Relaxed structures from a DFT study of these cases:
- an O vacancy with added H near the interface of Al2O3 on GaN(0001)
- an O vacancy near the interface of Al2O3 on GaN(0001)

They can include metastable forms and reference structures, such as a clean host or a free molecule. Learned potentials proposed many of the starting structures, and made any amorphous part.

A periodic cell (Al52Ga75H5N75O78, net moment 1 μB), relaxed in r2SCAN:
285
Lattice="11.4785 0 0 -0.4415 11.47 0 -0.3313 -0.3754 23.6772" pbc="T T T"
N 7.856 5.5 0.04
N 0.789 10.091 0.036
N 8.736 2.459 0.109
N 2.522 4.01 0.086
N 10.948 4.79 0.125
N 6.534 0.176 0.232
N 0.332 1.691 0.192
N 4.742 6.267 0.165
N 6.958 8.556 0.151
N 3.9 9.368 0.189
N 1.678 7.065 0.253
N 10.039 7.834 0.295
N 9.149 10.89 0.29
Ga 5.154 1.488 0.673
Ga 2.154 2.198 0.703
Ga 7.35 3.74 0.673
Ga 2.54 10.63 0.743
Ga 10.47 3.013 0.769
Ga 4.308 4.473 0.753
Ga 1.218 5.247 0.804
Ga 9.57 6.006 0.805
Ga 6.549 6.752 0.771
Ga 3.477 7.575 0.817
Ga 0.337 8.361 0.834
Ga 5.664 9.831 0.825
Ga 10.962 11.34 0.798
Ga 8.295 0.736 0.851
Ga 8.678 9.084 0.888
N 5.179 1.448 2.665
N 2.107 2.208 2.675
N 10.498 2.978 2.721
N 7.39 3.734 2.676
N 4.302 4.495 2.716
N 1.222 5.269 2.746
N 6.524 6.791 2.732
N 2.535 10.628 2.709
N 10.95 11.381 2.741
N 8.282 0.698 2.779
N 9.607 6.019 2.756
N 3.432 7.567 2.756
N 0.349 8.336 2.77
N 8.717 9.095 2.811
N 5.643 9.86 2.762
Ga 3.426 0.942 3.344
Ga 5.635 3.221 3.335
Ga 6.502 0.19 3.367
Ga 0.349 1.705 3.36
Ga 8.723 2.491 3.371
Ga 2.544 3.982 3.363
Ga 10.937 4.754 3.389
Ga 7.834 5.503 3.362
Ga 4.757 6.278 3.361
Ga 1.668 7.049 3.396
Ga 10.053 7.807 3.392
Ga 6.949 8.572 3.405
Ga 3.863 9.362 3.37
Ga 0.791 10.118 3.403
Ga 9.174 10.89 3.395
N 6.511 0.185 5.317
N 3.416 0.942 5.305
N 0.342 1.702 5.32
N 8.738 2.477 5.328
N 5.637 3.229 5.298
N 2.534 3.99 5.324
N 10.939 4.754 5.344
N 7.842 5.521 5.316
N 4.752 6.293 5.316
N 1.658 7.046 5.345
N 10.056 7.81 5.343
N 6.957 8.59 5.348
N 3.858 9.36 5.322
N 0.778 10.112 5.348
N 9.179 10.887 5.342
Ga 5.18 1.451 5.948
Ga 4.308 4.504 5.934
Ga 11.385 -0.075 5.988
Ga 8.283 0.688 5.957
Ga 2.099 2.209 5.979
Ga 10.505 2.971 5.986
Ga 7.401 3.741 5.954
Ga 1.219 5.265 5.994
Ga 9.605 6.025 5.969
Ga 6.522 6.797 5.954
Ga 3.426 7.571 5.955
Ga 0.338 8.326 5.987
Ga 8.736 9.098 5.966
Ga 5.625 9.872 5.958
Ga 2.541 10.634 5.976
N -0.081 -0.079 7.944
N 8.288 0.678 7.908
N 5.169 1.452 7.895
N 2.092 2.213 7.943
N 7.41 3.742 7.904
N 4.306 4.516 7.882
N 9.602 6.019 7.922
N 6.531 6.814 7.901
N 3.419 7.576 7.905
N 0.337 8.321 7.942
N 8.751 9.101 7.914
N 5.618 9.88 7.905
N 2.53 10.634 7.926
N 10.517 2.967 7.952
N 1.213 5.268 7.968
Ga 6.509 0.2 8.543
Ga 8.735 2.457 8.543
Ga 5.631 3.235 8.503
Ga 4.757 6.305 8.503
Ga 6.967 8.619 8.51
Ga 3.415 0.939 8.584
Ga 0.346 1.682 8.634
Ga 2.564 3.99 8.562
Ga 10.908 4.761 8.601
Ga 7.835 5.529 8.56
Ga 1.67 7.064 8.579
Ga 10.046 7.796 8.567
Ga 3.852 9.361 8.553
Ga 0.782 10.1 8.6
Ga 9.187 10.889 8.567
N 5.634 3.246 10.429
N 4.765 6.324 10.431
N 6.974 8.666 10.441
N 6.493 0.236 10.485
N 3.391 0.938 10.54
N 8.746 2.459 10.481
N 2.595 3.998 10.534
N 7.803 5.533 10.525
N 10.034 7.767 10.513
N 3.836 9.364 10.5
N 9.212 10.899 10.511
N 0.348 1.659 10.634
N 10.89 4.768 10.593
N 1.68 7.055 10.562
N 0.787 10.052 10.561
Ga 5.16 1.5 11.141
Ga 7.392 3.716 11.057
Ga 4.39 4.551 11.077
Ga 1.238 5.253 11.061
Ga 6.5 6.873 11.071
Ga 3.467 7.577 11.135
Ga 8.752 9.127 11.076
Ga 5.622 9.919 11.06
Ga 8.276 0.673 11.173
Ga 2.123 2.231 11.224
Ga 10.476 2.945 11.153
Ga 0.303 8.276 11.186
Ga 2.527 10.623 11.205
Ga -0.082 -0.17 11.285
Ga 9.518 6.038 11.27
H 8.311 0.602 12.705
O 6.546 7.398 12.836
O 4.884 1.806 12.938
O 7.344 3.336 12.874
O 4.864 4.709 12.913
O 1.175 5.175 12.929
O 9.012 9.017 12.915
O 5.304 9.987 12.871
O 3.821 7.411 12.955
O 1.844 2.543 13.068
O 10.415 3.05 13.089
O 9.011 6.159 13.135
O 0.073 7.967 13.06
O -0.28 10.781 13.091
O 2.539 10.861 13.084
Al 8.11 7.704 13.648
Al 5.635 3.215 13.737
Al 0.512 3.688 13.81
Al 5.248 8.387 13.822
Al 8.748 2.902 13.892
Al 0.604 6.538 13.924
Al 4.166 10.952 13.919
Al 4.134 5.961 13.963
Al 10.528 9.276 14.022
Al 1.129 11.167 14.3
Al 2.784 2.423 14.589
O 8.666 1.33 14.75
O -0.342 5.241 14.806
H 1.883 7.017 14.765
Al 9.29 5.744 14.929
O 6.971 8.641 14.86
O 5.544 0.458 15.047
O 4.147 3.516 14.988
O 4.22 9.448 14.961
O 5.115 6.899 15.067
O 9.662 7.619 15.098
O 0.418 0.828 15.168
O 3.031 0.758 15.218
O 6.668 2.957 15.233
O 8.967 4.017 15.196
O 0.701 9.666 15.218
O 9.443 10.255 15.218
Al 10.149 0.509 15.367
O 1.322 3.208 15.404
Al 7.036 1.167 15.613
O 7.521 5.941 15.678
Al 7.963 9.656 15.952
Al 6.523 7.345 16.146
Al 7.455 4.206 16.307
Al 2.453 6.45 16.383
Al 4.503 0.845 16.513
Al -0.17 5.005 16.613
O 7.269 11.108 16.581
Al 0.596 1.961 16.659
Al 4.344 3.962 16.715
Al 4.056 9.159 16.652
O 2.579 8.188 16.819
O 10.313 1.386 16.873
O 0.825 6.336 16.93
Al 1.001 9.124 16.865
O 9.741 5.822 16.963
Al 9.635 7.604 17.014
O 7.987 8.279 17.083
O 6.147 1.446 17.229
O 3.805 2.37 17.284
O 5.922 4.51 17.368
O 3.249 5.211 17.409
O 5.333 8.078 17.351
O 10.805 8.869 17.428
O -0.097 3.507 17.528
O 3.967 10.752 17.462
O 8.505 3.814 17.783
Al 9.585 2.465 18.041
Al 7.151 0.384 18.104
O 1.503 1.384 18.111
O 1.563 9.857 18.464
Al 9.059 5.359 18.7
O 8.494 1.205 18.786
Al 3.299 2.329 18.976
O 9.7 7.226 19.002
Al 5.063 7.682 19.061
Al 10.271 9.294 19.105
Al 1.528 -0.024 19.205
Al 5.883 4.641 19.197
O 2.117 3.681 19.331
Al 2.911 5.331 19.341
O 8.678 10.115 19.344
O 5.902 10.797 19.259
O -0.633 11.01 19.3
Al 0.299 3.469 19.411
O 4.642 6.015 19.419
O 3.739 8.815 19.425
Al 4.086 10.655 19.359
O 10.573 2.182 19.535
O 10.696 4.956 19.469
O 1.663 6.648 19.479
O 3.39 0.609 19.601
Al 1.936 8.447 19.649
Al 9.862 0.494 19.686
O 4.804 3.271 19.673
O 7.528 5.212 19.703
Al -0.195 6.666 19.821
O 6.492 8.093 19.936
Al 7.11 9.685 19.865
O 0.109 8.51 20.083
O 1.572 -0.277 21.135
O 6.724 2.084 21.348
O 0.535 3.63 21.323
O 3.04 5.133 21.294
O 3.971 10.626 21.327
O 9.317 0.622 21.419
O 5.8 4.774 21.532
O 2.033 8.656 21.473
O 3.394 2.29 21.551
Al 5.233 2.943 21.554
O 8.955 3.858 21.582
Al 7.596 5.132 21.648
O 10.78 6.324 21.564
O 7.237 9.756 21.636
Al 3.157 0.461 21.675
O 8.016 6.921 21.727
O 4.823 7.645 21.744
O 10.018 9.263 21.747
Al 0.467 9.593 21.762
Al 8.342 2.13 21.895
Al 2.232 3.651 21.876
Al 10.6 4.525 21.918
Al 6.624 8.068 21.888
Al 4.468 5.897 21.976
Al 3.658 9.007 22.011
Al 9.623 7.528 22.146
Al 8.757 10.475 22.15
H -0.02 1.295 22.847
H 6.238 -0.227 22.888
H 1.343 6.716 22.91
N 3.086 0.515 23.652
N 5.254 2.869 23.651

A periodic cell (Al52Ga75H5N75O78, charge +3), relaxed in r2SCAN:
285
Lattice="11.4785 0 0 -0.4415 11.47 0 -0.3313 -0.3754 23.6772" pbc="T T T"
N 7.854 5.498 0.039
N 0.792 10.092 0.04
N 8.735 2.459 0.111
N 2.526 4.019 0.062
N 10.947 4.793 0.09
N 6.531 0.175 0.228
N 0.331 1.694 0.186
N 4.742 6.267 0.165
N 6.955 8.555 0.15
N 3.892 9.363 0.174
N 1.675 7.069 0.253
N 10.035 7.837 0.307
N 9.148 10.895 0.291
Ga 5.148 1.489 0.659
Ga 2.152 2.209 0.682
Ga 10.471 3.023 0.749
Ga 7.347 3.742 0.664
Ga 4.302 4.475 0.743
Ga 2.538 10.633 0.732
Ga 8.291 0.737 0.845
Ga 1.211 5.248 0.78
Ga 9.573 6.004 0.789
Ga 6.547 6.752 0.765
Ga 3.471 7.576 0.811
Ga 0.334 8.364 0.832
Ga 5.654 9.829 0.809
Ga 10.963 11.344 0.791
Ga 8.673 9.09 0.884
N 5.179 1.443 2.66
N 2.107 2.207 2.665
N 10.5 2.978 2.713
N 7.391 3.731 2.675
N 4.301 4.492 2.711
N 1.222 5.265 2.735
N 6.525 6.786 2.732
N 2.537 10.622 2.705
N 10.952 11.377 2.74
N 8.282 0.694 2.778
N 9.609 6.014 2.751
N 3.432 7.561 2.756
N 0.349 8.33 2.774
N 8.717 9.09 2.812
N 5.642 9.853 2.755
Ga 3.426 0.935 3.334
Ga 5.638 3.214 3.328
Ga 6.503 0.181 3.36
Ga 0.351 1.7 3.353
Ga 8.729 2.487 3.364
Ga 2.544 3.976 3.357
Ga 10.941 4.749 3.387
Ga 7.841 5.497 3.361
Ga 4.761 6.27 3.36
Ga 1.669 7.04 3.394
Ga 10.055 7.798 3.392
Ga 6.952 8.565 3.404
Ga 3.866 9.354 3.369
Ga 0.793 10.11 3.401
Ga 9.179 10.882 3.393
N 6.511 0.176 5.312
N 3.412 0.934 5.296
N 0.34 1.695 5.316
N 8.738 2.474 5.322
N 5.635 3.226 5.292
N 2.532 3.987 5.321
N 10.938 4.752 5.345
N 7.843 5.517 5.318
N 4.752 6.287 5.317
N 1.657 7.04 5.347
N 10.055 7.802 5.348
N 6.959 8.581 5.349
N 3.859 9.352 5.324
N 0.777 10.102 5.347
N 9.181 10.875 5.342
Ga 8.284 0.684 5.949
Ga 5.173 1.448 5.937
Ga 4.303 4.502 5.94
Ga 11.382 -0.081 5.991
Ga 2.094 2.207 5.976
Ga 10.503 2.97 5.989
Ga 7.396 3.739 5.953
Ga 1.215 5.264 6.004
Ga 9.602 6.022 5.986
Ga 6.519 6.793 5.966
Ga 3.422 7.565 5.963
Ga 0.334 8.32 5.999
Ga 8.734 9.09 5.982
Ga 5.625 9.865 5.962
Ga 2.534 10.628 5.976
N -0.078 -0.099 7.944
N 8.3 0.665 7.893
N 5.168 1.439 7.878
N 2.092 2.204 7.935
N 7.407 3.732 7.901
N 4.306 4.507 7.888
N 9.6 6.01 7.941
N 6.531 6.802 7.913
N 3.42 7.565 7.913
N 8.753 9.08 7.933
N 5.628 9.864 7.909
N 2.525 10.62 7.924
N 10.52 2.958 7.951
N 1.213 5.263 7.976
N 0.338 8.304 7.953
Ga 6.521 0.193 8.52
Ga 8.737 2.444 8.537
Ga 5.633 3.215 8.502
Ga 4.761 6.294 8.522
Ga 6.973 8.597 8.542
Ga 3.417 0.925 8.575
Ga 0.349 1.663 8.632
Ga 2.562 3.978 8.569
Ga 10.913 4.749 8.621
Ga 7.834 5.513 8.583
Ga 1.675 7.054 8.604
Ga 10.057 7.779 8.608
Ga 3.857 9.352 8.551
Ga 0.781 10.077 8.621
Ga 9.192 10.871 8.578
N 6.513 0.24 10.446
N 5.626 3.217 10.427
N 3.391 0.927 10.521
N 8.738 2.442 10.465
N 2.59 3.984 10.536
N 7.79 5.515 10.547
N 4.765 6.314 10.458
N 6.973 8.644 10.485
N 3.845 9.37 10.492
N 9.215 10.876 10.516
N 0.346 1.632 10.619
N 10.895 4.753 10.61
N 1.698 7.049 10.587
N 10.05 7.748 10.56
N 0.783 10.02 10.58
Ga 5.626 9.945 11.035
Ga 5.161 1.467 11.119
Ga 10.466 2.918 11.133
Ga 7.381 3.691 11.07
Ga 4.385 4.526 11.061
Ga 1.244 5.251 11.094
Ga 6.498 6.859 11.126
Ga 3.481 7.597 11.142
Ga 8.76 9.114 11.115
Ga 8.279 0.665 11.175
Ga 2.113 2.21 11.21
Ga 2.518 10.617 11.203
Ga 9.511 6.015 11.305
Ga 0.319 8.246 11.267
Ga -0.526 11.282 11.302
H 8.324 0.565 12.704
O 5.326 10.162 12.839
O 7.31 3.228 12.864
O 4.942 4.667 12.887
O 1.213 5.169 12.95
O 6.48 7.363 12.935
O 4.896 1.65 12.954
O 1.821 2.51 13.048
O 3.927 7.537 12.97
O 9.003 8.987 12.951
O 10.384 2.964 13.05
O 8.942 6.128 13.138
O -0.297 10.761 13.105
O 2.517 10.882 13.056
O 0.159 7.902 13.171
Al 0.466 3.652 13.733
Al 8.11 7.669 13.707
Al 5.619 3.125 13.753
Al 4.363 6.043 13.824
Al 5.279 8.632 13.771
Al 8.732 2.857 13.88
Al 4.142 11.201 13.869
Al 0.605 6.439 14.057
Al 10.537 9.253 14.068
Al 1.131 11.169 14.29
H 2.922 5.749 14.549
Al 2.741 2.436 14.585
O 11.008 5.077 14.638
O 8.663 1.303 14.763
Al 9.294 5.689 14.934
O 6.892 8.632 14.901
O 4.244 9.546 14.936
O 4.135 3.474 14.959
O 5.576 0.488 15.106
O 9.617 7.604 15.072
O 0.454 0.833 15.209
O 3.078 0.765 15.157
O 8.864 3.998 15.167
O 0.718 9.664 15.199
O 6.622 2.946 15.259
O 9.454 10.26 15.266
Al 10.174 0.531 15.389
O 1.283 3.269 15.359
O 4.881 6.726 15.38
Al 7.063 1.178 15.664
O 7.532 5.973 15.746
O 1.158 6.403 15.807
Al 7.952 9.662 15.971
Al 2.965 6.535 16.118
Al 6.492 7.351 16.221
Al 7.422 4.208 16.302
Al 0.117 4.996 16.374
Al 4.535 0.879 16.541
Al 4.103 9.257 16.635
O 7.27 11.108 16.62
Al 0.616 2.032 16.687
Al 4.36 3.937 16.685
O 2.663 8.201 16.748
O 10.319 1.554 16.824
Al 1.068 9.113 16.819
O 10.041 5.822 16.885
Al 9.64 7.561 16.984
O 8.008 8.279 17.085
O 6.174 1.478 17.281
O 3.801 2.375 17.286
O 3.216 5.214 17.294
O 5.915 4.503 17.368
O 5.356 8.179 17.386
O -0.59 8.754 17.398
O 0.149 3.668 17.529
O 3.977 10.802 17.492
O 8.542 3.879 17.749
Al 7.139 0.373 18.141
O 1.522 1.416 18.12
Al 9.507 2.469 18.06
O 1.572 9.851 18.425
Al 9.101 5.352 18.699
O 8.497 1.194 18.8
O 9.669 7.161 18.949
Al 3.324 2.34 18.992
Al 10.312 9.333 19.024
Al 5.054 7.708 19.077
Al 1.555 -0.015 19.176
Al 5.884 4.647 19.192
O -0.615 11.04 19.205
Al 2.894 5.366 19.269
O 4.62 6.025 19.347
O 1.581 6.654 19.282
O 8.714 10.103 19.334
O 5.914 10.773 19.288
Al 0.337 3.491 19.379
O 2.169 3.706 19.353
O 3.717 8.819 19.445
Al 4.097 10.659 19.391
O 10.584 2.214 19.469
O 3.391 0.612 19.612
O 10.677 4.933 19.555
Al 1.908 8.449 19.615
Al 9.896 0.51 19.68
O 4.835 3.259 19.67
O 7.536 5.199 19.694
Al -0.243 6.676 19.825
O 6.5 8.077 19.941
Al 7.145 9.659 19.856
O 0.076 8.516 20.052
O 1.562 -0.293 21.112
O 0.545 3.608 21.305
O 3.007 5.203 21.266
O 3.956 10.622 21.336
O 9.351 0.632 21.411
O 6.723 2.063 21.362
O 2.006 8.615 21.448
O 3.403 2.303 21.543
Al 5.24 2.939 21.532
O 5.788 4.784 21.517
O 8.945 3.851 21.579
Al 7.594 5.132 21.62
O 10.794 6.354 21.574
O 7.262 9.746 21.628
Al 3.146 0.467 21.658
O 8.022 6.917 21.731
O 4.822 7.644 21.734
Al 2.242 3.678 21.829
Al 10.602 4.528 21.846
O 10.036 9.27 21.772
Al 0.458 9.585 21.757
Al 8.346 2.129 21.891
Al 6.628 8.065 21.879
Al 4.455 5.903 21.971
Al 3.636 8.991 21.984
Al 8.771 10.481 22.144
Al 9.621 7.539 22.156
H -0.022 1.299 22.841
H 6.235 -0.224 22.883
H 1.339 6.725 22.909
N 3.081 0.518 23.644
N 5.256 2.87 23.65

A periodic cell (Al52Ga75H5N75O78, charge +3), relaxed in r2SCAN:
285
Lattice="11.4785 0 0 -0.4415 11.47 0 -0.3313 -0.3754 23.6772" pbc="T T T"
N 7.858 5.496 0.04
N 0.802 10.087 0.029
N 8.742 2.459 0.123
N 5.622 3.239 0.114
N 2.538 4.018 0.084
N 10.951 4.798 0.135
N 6.958 8.553 0.143
N 6.542 0.172 0.247
N 0.347 1.693 0.195
N 4.742 6.266 0.154
N 3.895 9.361 0.174
N 1.681 7.064 0.251
N 10.043 7.837 0.293
N 9.163 10.893 0.304
Ga 5.163 1.459 0.744
Ga 2.164 2.203 0.719
Ga 10.485 3.011 0.779
Ga 7.402 3.752 0.754
Ga 4.305 4.49 0.804
Ga 1.223 5.248 0.815
Ga 9.573 6.013 0.819
Ga 6.555 6.751 0.78
Ga 3.475 7.573 0.828
Ga 0.341 8.358 0.842
Ga 5.665 9.823 0.829
Ga 2.546 10.633 0.751
Ga 10.977 11.343 0.811
Ga 8.305 0.733 0.873
Ga 8.682 9.085 0.897
N 5.191 1.439 2.702
N 2.123 2.208 2.682
N 10.512 2.976 2.726
N 7.413 3.735 2.721
N 4.312 4.499 2.744
N 6.533 6.786 2.736
N 2.547 10.625 2.709
N 10.965 11.377 2.747
N 8.295 0.694 2.793
N 1.233 5.266 2.752
N 9.616 6.019 2.764
N 3.442 7.563 2.76
N 0.358 8.332 2.773
N 8.726 9.089 2.814
N 5.651 9.852 2.762
Ga 6.519 0.176 3.382
Ga 3.431 0.935 3.36
Ga 0.361 1.702 3.366
Ga 8.746 2.483 3.392
Ga 5.647 3.219 3.355
Ga 2.55 3.982 3.38
Ga 10.948 4.753 3.397
Ga 7.85 5.513 3.388
Ga 4.769 6.282 3.381
Ga 1.677 7.046 3.403
Ga 10.064 7.805 3.402
Ga 6.96 8.567 3.413
Ga 3.873 9.358 3.377
Ga 0.803 10.111 3.408
Ga 9.189 10.881 3.403
N 6.528 0.173 5.327
N 3.427 0.933 5.316
N 0.355 1.696 5.325
N 8.758 2.469 5.342
N 5.649 3.224 5.312
N 2.547 3.987 5.336
N 7.859 5.523 5.339
N 4.768 6.292 5.334
N 3.873 9.353 5.33
N 10.954 4.751 5.352
N 1.672 7.042 5.352
N 10.07 7.804 5.355
N 6.974 8.581 5.357
N 0.793 10.102 5.351
N 9.195 10.873 5.35
Ga 5.195 1.439 5.941
Ga 7.419 3.735 5.946
Ga 4.32 4.501 5.938
Ga -0.078 -0.085 5.983
Ga 8.303 0.677 5.952
Ga 2.111 2.204 5.974
Ga 10.524 2.969 5.99
Ga 1.232 5.264 5.998
Ga 9.627 6.021 5.981
Ga 6.537 6.796 5.969
Ga 3.437 7.567 5.96
Ga 0.352 8.319 5.99
Ga 8.752 9.086 5.978
Ga 5.641 9.86 5.958
Ga 2.551 10.624 5.976
N -0.064 -0.095 7.942
N 8.309 0.665 7.903
N 5.188 1.435 7.892
N 2.107 2.208 7.939
N 7.428 3.731 7.896
N 4.319 4.51 7.895
N 9.63 6.011 7.944
N 6.548 6.809 7.93
N 3.432 7.572 7.918
N 8.767 9.082 7.942
N 5.64 9.865 7.911
N 2.541 10.622 7.932
N 10.539 2.965 7.964
N 1.231 5.268 7.98
N 0.354 8.307 7.951
Ga 6.536 0.184 8.518
Ga 8.751 2.445 8.518
Ga 5.652 3.22 8.463
Ga 7.861 5.509 8.538
Ga 4.766 6.301 8.494
Ga 6.982 8.617 8.523
Ga 3.873 9.359 8.538
Ga 3.426 0.932 8.55
Ga 0.364 1.666 8.61
Ga 2.569 3.983 8.55
Ga 10.94 4.755 8.615
Ga 1.685 7.059 8.587
Ga 10.075 7.785 8.585
Ga 0.79 10.081 8.594
Ga 9.206 10.88 8.555
N 5.654 3.223 10.4
N 6.525 0.217 10.47
N 3.408 0.938 10.52
N 8.755 2.444 10.457
N 2.603 3.986 10.538
N 7.829 5.507 10.512
N 4.777 6.32 10.452
N 6.98 8.665 10.499
N 3.862 9.376 10.493
N 9.227 10.886 10.505
N 0.368 1.632 10.616
N 10.937 4.759 10.641
N 1.712 7.055 10.589
N 10.073 7.753 10.556
N 0.79 10.022 10.57
Ga 5.189 1.48 11.029
Ga 7.407 3.692 11.037
Ga 4.398 4.519 10.993
Ga 6.547 6.858 10.98
Ga 10.487 2.915 11.093
Ga 1.288 5.266 11.115
Ga 3.487 7.605 11.121
Ga 8.784 9.121 11.062
Ga 5.617 9.938 11.085
Ga 2.525 10.617 11.145
Ga 8.303 0.664 11.157
Ga 2.125 2.217 11.191
Ga 0.342 8.248 11.243
Ga 9.539 6.017 11.265
Ga -0.514 11.284 11.262
H 8.334 0.589 12.692
O 7.338 3.243 12.849
O 5.033 4.646 12.816
O 4.947 1.67 12.918
O 6.454 7.23 12.883
O 8.986 8.987 12.912
O 5.218 10.146 12.924
O 10.412 2.946 13.028
O 1.349 5.199 13.007
O 3.907 7.535 12.961
O 2.52 10.908 13.016
O 1.831 2.531 13.059
O 8.923 6.147 13.099
O -0.301 10.754 13.092
O 0.197 7.913 13.211
Al 5.006 6.228 13.499
Al 4.561 0.026 13.685
Al 5.649 3.165 13.712
Al 0.478 3.677 13.667
Al 8.096 7.674 13.656
Al 8.767 2.834 13.826
Al 5.202 8.632 13.888
Al 10.504 9.238 13.996
Al 0.662 6.441 14.085
Al 1.127 11.221 14.22
O 10.983 5.107 14.533
Al 2.72 2.535 14.616
O 8.665 1.302 14.747
H 3.096 9.081 14.748
O 6.899 8.715 14.819
O 4.11 3.594 14.91
Al 9.28 5.703 14.859
O 3.119 0.83 15.045
O 9.624 7.625 15.04
O 5.59 0.342 15.076
O 8.894 3.981 15.123
O 5.122 6.912 15.079
O 3.963 9.388 15.068
O 0.452 0.854 15.174
O 6.601 2.912 15.231
O 0.843 9.747 15.211
O 9.479 10.25 15.229
Al 10.17 0.515 15.344
O 1.195 3.31 15.371
Al 7.052 1.144 15.621
O 7.567 5.972 15.667
O 1.139 6.207 15.881
Al 7.966 9.678 15.93
Al 7.446 4.199 16.233
Al 6.515 7.356 16.151
Al -0.011 4.814 16.269
Al 4.525 0.827 16.465
O 7.291 11.118 16.603
Al 0.567 1.97 16.67
Al 4.362 3.968 16.655
O 10.306 1.432 16.845
O 10.025 5.811 16.833
Al 9.631 7.568 16.944
O 2.457 8.228 16.895
Al 3.984 9.138 16.871
Al 0.97 9.323 16.876
O 7.982 8.271 17.014
O 3.745 2.348 17.104
O 6.128 1.443 17.233
Al 2.196 6.527 17.227
O 5.945 4.555 17.265
O 5.327 8.08 17.366
O 10.823 8.839 17.388
O 0 3.558 17.517
O 3.216 5.137 17.474
O 3.932 10.793 17.478
O 8.533 3.864 17.701
O 1.546 1.345 18.05
Al 9.557 2.482 18.028
Al 7.144 0.394 18.114
O 1.534 9.945 18.478
Al 9.086 5.349 18.646
O 8.473 1.25 18.785
Al 3.148 2.25 18.763
O 1.503 6.746 18.93
O 9.633 7.182 18.882
Al 5.947 4.649 19.092
Al 5.097 7.705 19.108
Al 10.255 9.347 19.057
Al 1.51 0.017 19.265
O 4.552 3.509 19.319
O 3.714 8.83 19.295
O 8.662 10.147 19.291
O 5.889 10.82 19.27
O -0.648 11.05 19.279
Al 0.269 3.517 19.435
O 2.06 3.568 19.357
Al 3.316 4.878 19.394
O 4.746 6.033 19.392
Al 4.076 10.7 19.392
O 10.58 2.2 19.489
O 10.674 4.968 19.46
O 3.377 0.661 19.615
Al 1.885 8.489 19.566
Al 9.842 0.526 19.687
O 7.552 5.173 19.677
Al -0.295 6.692 19.758
O 6.528 8.133 19.939
Al 7.116 9.731 19.891
O 0.062 8.502 20.025
O 1.581 -0.263 21.146
O 3.046 5.142 21.224
O 6.704 2.11 21.347
O 0.534 3.662 21.333
O 3.938 10.602 21.295
O 9.306 0.636 21.411
O 2.02 8.61 21.381
O 5.769 4.707 21.538
O 10.775 6.35 21.521
O 3.528 2.347 21.605
O 8.96 3.856 21.582
O 7.255 9.777 21.649
Al 3.187 0.497 21.696
Al 7.591 5.116 21.651
O 8.012 6.911 21.711
O 4.814 7.646 21.686
O 10.024 9.275 21.732
Al 0.463 9.596 21.778
Al 8.335 2.142 21.918
Al 5.292 2.922 21.898
Al 2.245 3.651 21.88
Al 10.597 4.544 21.943
Al 6.636 8.081 21.895
Al 4.472 5.897 21.977
Al 3.629 8.986 22.01
Al 9.615 7.536 22.154
Al 8.773 10.493 22.174
H 6.245 -0.223 22.903
H -0.004 1.298 22.851
H 1.339 6.713 22.908
N 3.106 0.523 23.655
